Simulation summary

When thermal atomic layer deposition of Co on Co(0001) from Co(CH2CHCH2)(CO)3 and CH3OH, with Co(CH2CHCH2)(CO)3 dosed first (doses: 10 Pa for 2 s then 100 Pa for 10 s, with 5 s purges) is calculated with a mean-field microkinetic model on r2SCAN+rVV10//rev-vdW-DF2 (worse than guessing on published processes) (remark: this model missed its lab check; the model has no sink for the precursor's carbon, so any that stays limits growth; saturation is unsure, as dense layers rebuild the surface; no growth of Co, with solid C favoured; that may be false, as this functional puts deposition too far uphill), the net Co GPC at 100 °C is 0.00 atoms/nm².